Calculations on InGa7P8 (R3m, #160) with DFT-PBEsol yield an enthalpy of formation of -0.4 eV per atom.